Calculated properties

Ni₃ZnN (Pm-3m)
functional: DFT (r2SCAN)
particle elongation (Gibbs–Wulff construction): 1
equilibrium morphology flatness: 1
fractional area of the dominant set of symmetry-equivalent faces on the Wulff polyhedron: 37 %
average surface energy γ_avg of the Wulff particle: 1.762 J m⁻²
5 nm particle formation energy: -0.028 eV per atom
sphericity Ψ of the equilibrium particle shape: 0.95